At the r2SCAN meta-GGA level, the cubic MgPdAuZn (110) surface in F-43m, No. 216 (film 13.3 angstroms in thickness) shows an average nearest-neighbour interatomic distance of 2.677 Å, a geometric slab thickness excluding atomic radii of 11.40 Å and a min. internuclear distance of 2.604 Å. At the HSE06 hybrid DFT level, the gamma-MnO2 (001) surface in C2/m, No. 12 (film 6.0 angstroms in thickness) (remark: not the ground state) shows an average nearest-neighbour interatomic distance of 1.829 Å, a geometric slab thickness excluding atomic radii of 5.963 Å and a min. internuclear distance of 1.801 Å. At the r2SCAN meta-GGA level, the orthorhombic Ti3S (110) surface in Cmcm, No. 63 (film 9.4 angstroms in thickness) shows an average nearest-neighbour interatomic distance of 2.450 Å, a geometric slab thickness excluding atomic radii of 8.360 Å and a min. internuclear distance of 2.368 Å. According to r2SCAN meta-GGA, the monoclinic Ba3NF3 (010) surface in P21/m, No. 11 (film 10.0 angstroms in thickness) has an average nearest-neighbour interatomic distance of 2.591 Å, a geometric slab thickness excluding atomic radii of 8.490 Å and a min. internuclear distance of 2.488 Å.